Calculated properties

PBEsol on HSE06 geometries gives the point defect B_Si in 4H-SiC in P63mc (4H polytype, charge 0, spin 1/2, on the hexagonal site of Si, about Cs symmetry, nucleus: C with 4 Si at 1.88 to 1.89 Å, 2.96 Å from the atom with the most spin) an isotropic ¹³C hyperfine coupling a of 7.61 MHz, an axial ¹³C hyperfine coupling b (A∥ = a + 2b) of 4.56 MHz and a net spin on the atom (in its Voronoi cell) of 0.042 electrons. HSE06-D3(BJ)//r²SCAN+rVV10 predicts that the reaction AsH3(g) → AsH2* + H* (dissociative adsorption; AsH2 goes to the Ga atom and H to the P atom) at two bonded surface atoms (bare Ga and bare P) on clean In0.5Ga0.5P(110) surface (lateral cell area of 1.36 nm²) (remark: not checked against measurements; one random arrangement of the alloy) has an adsorption energy before reaction (negative if bound) of -0.82 eV and a reaction energy (from the separated reactants to the product) of -1.16 eV.